DFT results

With r2SCAN, we obtain for Ba2GeO2S2 (P21/m) an electron density of states mass of 0.69 m_e, an effective density of conduction states at 300 K of 1.4e+19 per cm³, a distance to the next conduction band of 0.53 eV, a hole mass of 1.4 m_e, a hole density of states mass of 3.6 m_e and an effective density of valence states at 300 K of 1.7e+20 per cm³.
Calculations on NbVCP (P63mc) with r2SCAN yield a colour CIELAB (L*) of 76, a colour CIELAB (a*) of 1, a colour CIELAB (b*) of 2 and a colour CIELAB (C*) of 3.